{"formula": "beta-silicon nitride", "sg": "P63/m", "case": "Al-C pair (AlSi–CN), charge +1, spin 1/2, on the N site with 3 Si at a mean 1.73 Å, about C1 symmetry, nucleus: N with 3 Si at 1.73 to 1.74 Å, 2.79 Å from the atom with the most spin", "xc": "r2SCAN on HSE06 geometries", "remark": "in a test radical the isotropic part was over 25% off the all-electron value", "¹⁴N Fermi contact hyperfine constant [MHz]": 10.6, "axial part b of the ¹⁴N hyperfine interaction (A∥ = a_iso + 2b) [MHz]": 3.81}
{"formula": "α-gallium nitride", "case": "Ga-on-N antisite defect (GaN), charge 0, spin 1, about C3v symmetry, nucleus: N with 4 Ga at 1.91 to 1.96 Å, 3.28 Å from the atom with the most spin, mean of 3 alike", "xc": "r2SCAN on HSE06 geometries", "remark": "in a test radical the isotropic part was over 25% off the all-electron value", "¹⁴N Fermi contact hyperfine constant [MHz]": 1.22, "axial part b of the ¹⁴N hyperfine interaction (A∥ = a_iso + 2b) [MHz]": 0.40}
{"formula": "Si2N2O", "sg": "Cmc21", "case": "Ge on Si's site, charge -1, spin 1/2, about C1 symmetry, nucleus: N with 2 Si at 1.69 to 1.70 Å and 1 Ge at 1.89 Å, 1.89 Å from the atom with the most spin", "xc": "PBEsol on HSE06 geometries", "remark": "this charge is never the stable one", "¹⁴N Fermi contact hyperfine constant [MHz]": 27.5, "axial part b of the ¹⁴N hyperfine interaction (A∥ = a_iso + 2b) [MHz]": 2.09, "¹⁴N nuclear quadrupole coupling constant [MHz]": -2.25, "atomic spin population (Voronoi partitioning) [electrons]": 0.050}
{"formula": "wurtzite AlN", "sg": "P63mc", "case": "P on Al's site, charge +1, spin 1/2, about Cs symmetry, nucleus: N with 1 P at 1.75 Å and 3 Al at 1.93 to 1.98 Å, 1.75 Å from the atom with the most spin, mean of 2 alike", "xc": "HSE06", "remark": "this charge is never the stable one", "¹⁴N Fermi contact hyperfine constant [MHz]": 55.8, "axial part b of the ¹⁴N hyperfine interaction (A∥ = a_iso + 2b) [MHz]": 4.49, "¹⁴N nuclear quadrupole coupling constant [MHz]": 2.24, "η_EFG": 0.24, "atomic spin population (Voronoi partitioning) [electrons]": 0.110, "Ns↑ − Ns↓ in the atom's PAW sphere [electrons]": 0.018}